## monoclinic C₄H₁₄F₆N₂O₆P₂U₂ (P2₁/c, No. 14)
r2SCAN+rVV10 results
mean Bader basin volume (N): 10.6 Å³
mean Bader basin volume (H): 5.0 Å³
mean Bader basin volume (U): 15.9 Å³
mean Bader basin volume (C): 7.9 Å³
mean Bader basin volume (P): 3.6 Å³
mean Bader basin volume (O): 15.9 Å³

## orthorhombic GdCuSnSe₂S (Cmcm, No. 63)
r2SCAN results
mean Bader basin volume (Gd): 16.7 Å³
mean Bader basin volume (Cu): 13.8 Å³
mean Bader basin volume (Sn): 23.2 Å³
mean Bader basin volume (Se): 29.6 Å³
mean Bader basin volume (S): 25.1 Å³

## cubic NaLiBaSn (F4̄3m, No. 216)
r2SCAN results
mean Bader basin volume (Na): 10.2 Å³
mean Bader basin volume (Li): 4.7 Å³
mean Bader basin volume (Ba): 32.3 Å³
mean Bader basin volume (Sn): 65.6 Å³

## Zr5O2 (C2/c)
r2SCAN results
mean Bader basin volume (Zr): 19.8 Å³
mean Bader basin volume (O): 10.3 Å³

## monoclinic AuIrS₂ (P2/c, No. 13)
r2SCAN results
mean Bader basin volume (Au): 24.6 Å³
mean Bader basin volume (Ir): 15.6 Å³
mean Bader basin volume (S): 17.3 Å³

## A15 Nb₃Ir
r2SCAN results
mean Bader basin volume (Nb): 14.8 Å³
mean Bader basin volume (Ir): 23.8 Å³

## orthorhombic Ti₄VIr₅ (Pmmm, No. 47)
r2SCAN results
mean Bader basin volume (Ti): 8.8 Å³
mean Bader basin volume (V): 9.1 Å³
mean Bader basin volume (Ir): 20.3 Å³

## K2NpBr6 (P-31m)
r2SCAN+rVV10 results
mean Bader basin volume (K): 22.0 Å³
mean Bader basin volume (Np): 19.5 Å³
mean Bader basin volume (Br): 42.8 Å³

## monoclinic C₂H₂₀GaNO₁₄S₂ (P2₁, No. 4)
r2SCAN+rVV10 results
mean Bader basin volume (N): 10.6 Å³
mean Bader basin volume (H): 3.0 Å³
mean Bader basin volume (Ga): 6.8 Å³
mean Bader basin volume (C): 9.8 Å³
mean Bader basin volume (O): 16.8 Å³
mean Bader basin volume (S): 3.6 Å³

## hexagonal CePdAs (P6₃/mmc, No. 194)
r2SCAN results
mean Bader basin volume (Ce): 20.6 Å³
mean Bader basin volume (Pd): 21.2 Å³
mean Bader basin volume (As): 23.6 Å³

## orthorhombic C₅H₉O₄PS (Pna2₁, No. 33)
r2SCAN+rVV10 results
mean Bader basin volume (C): 7.0 Å³
mean Bader basin volume (H): 5.7 Å³
mean Bader basin volume (P): 4.4 Å³
mean Bader basin volume (O): 14.8 Å³
mean Bader basin volume (S): 36.0 Å³

## triclinic UHBr₆ (P1̄, No. 2)
r2SCAN+rVV10 results
mean Bader basin volume (U): 18.8 Å³
mean Bader basin volume (H): 3.7 Å³
mean Bader basin volume (Br): 37.0 Å³

## orthorhombic C₄H₂O₃ (P2₁2₁2₁, No. 19)
r2SCAN+rVV10 results
mean Bader basin volume (C): 8.5 Å³
mean Bader basin volume (H): 5.6 Å³
mean Bader basin volume (O): 17.2 Å³

## Bi2Cu(SeO3)4 (P21/c)
r2SCAN+U results
mean Bader basin volume (Bi): 17.2 Å³
mean Bader basin volume (Cu): 13.1 Å³
mean Bader basin volume (Se): 17.9 Å³
mean Bader basin volume (O): 14.5 Å³

## LiRuSn4 (I4/mcm)
r2SCAN results
mean Bader basin volume (Li): 3.5 Å³
mean Bader basin volume (Ru): 21.0 Å³
mean Bader basin volume (Sn): 24.9 Å³

## orthorhombic ordered CuGa₀.₅Al₀.₅ (Pmmn, No. 59)
r2SCAN results
mean Bader basin volume (Cu): 14.1 Å³
mean Bader basin volume (Ga): 15.7 Å³
mean Bader basin volume (Al): 8.4 Å³

## monoclinic AgCrZrS₄ (P2/m, No. 10)
r2SCAN results
mean Bader basin volume (Ag): 18.7 Å³
mean Bader basin volume (Cr): 9.9 Å³
mean Bader basin volume (Zr): 12.1 Å³
mean Bader basin volume (S): 25.5 Å³

## AgTi2Te4 (P2/m)
r2SCAN+rVV10 results
mean Bader basin volume (Ag): 19.3 Å³
mean Bader basin volume (Ti): 11.4 Å³
mean Bader basin volume (Te): 35.4 Å³

## monoclinic Cs₂NaTl₃I₆ (C2/m, No. 12)
r2SCAN+rVV10 results
mean Bader basin volume (Cs): 40.2 Å³
mean Bader basin volume (Na): 11.4 Å³
mean Bader basin volume (Tl): 35.5 Å³
mean Bader basin volume (I): 56.2 Å³

## triclinic C₂₀H₂₀F₄N₈O₁₀ (P1̄, No. 2)
r2SCAN+rVV10 results
mean Bader basin volume (C): 7.0 Å³
mean Bader basin volume (H): 4.3 Å³
mean Bader basin volume (O): 16.7 Å³
mean Bader basin volume (N): 13.2 Å³
mean Bader basin volume (F): 15.0 Å³

## cubic Co₂CrSi (Fm3̄m, No. 225)
r2SCAN results
mean Bader basin volume (Co): 11.3 Å³
mean Bader basin volume (Cr): 9.2 Å³
mean Bader basin volume (Si): 11.8 Å³

## Co4PtIn5 (P4/mmm)
r2SCAN results
mean Bader basin volume (Co): 14.1 Å³
mean Bader basin volume (Pt): 20.3 Å³
mean Bader basin volume (In): 16.2 Å³

## monoclinic CsTlCuCl₆ (C2, No. 5)
r2SCAN+U+rVV10 results
mean Bader basin volume (Cs): 38.8 Å³
mean Bader basin volume (Tl): 17.9 Å³
mean Bader basin volume (Cu): 11.1 Å³
mean Bader basin volume (Cl): 31.4 Å³

## triclinic U₃O₈(OH)₂ (P1̄, No. 2)
r2SCAN results
mean Bader basin volume (U): 14.7 Å³
mean Bader basin volume (O): 16.4 Å³
mean Bader basin volume (H): 1.9 Å³

## rhombohedral Ca₂RuZn₃ (R3̄m, No. 166)
r2SCAN results
mean Bader basin volume (Ca): 13.8 Å³
mean Bader basin volume (Ru): 25.5 Å³
mean Bader basin volume (Zn): 19.4 Å³

## tetragonal ZrMn₃Pd₁₂ (P4/mmm, No. 123)
r2SCAN results
mean Bader basin volume (Zr): 12.2 Å³
mean Bader basin volume (Mn): 11.0 Å³
mean Bader basin volume (Pd): 16.4 Å³

## tetragonal FePt₂Be (P4/mmm, No. 123)
r2SCAN results
mean Bader basin volume (Fe): 10.2 Å³
mean Bader basin volume (Pt): 19.2 Å³
mean Bader basin volume (Be): 1.9 Å³

## tetragonal HfPdAu (I4mm, No. 107)
r2SCAN results
mean Bader basin volume (Hf): 12.8 Å³
mean Bader basin volume (Pd): 18.6 Å³
mean Bader basin volume (Au): 21.2 Å³

## tetragonal NbBe₁₂ (I4/mmm, No. 139)
r2SCAN results
mean Bader basin volume (Nb): 15.3 Å³
mean Bader basin volume (Be): 4.4 Å³

## orthorhombic Zr₂GaSi (Amm2, No. 38)
r2SCAN results
mean Bader basin volume (Zr): 15.7 Å³
mean Bader basin volume (Ga): 20.2 Å³
mean Bader basin volume (Si): 22.1 Å³

## hexagonal Rb₂K₃AuP₂ (P6₃/mmc, No. 194)
r2SCAN+rVV10 results
mean Bader basin volume (Rb): 32.5 Å³
mean Bader basin volume (K): 24.0 Å³
mean Bader basin volume (Au): 36.0 Å³
mean Bader basin volume (P): 45.4 Å³

## orthorhombic PdAgZn₄ (Cmmm, No. 65)
r2SCAN results
mean Bader basin volume (Pd): 17.9 Å³
mean Bader basin volume (Ag): 16.9 Å³
mean Bader basin volume (Zn): 12.9 Å³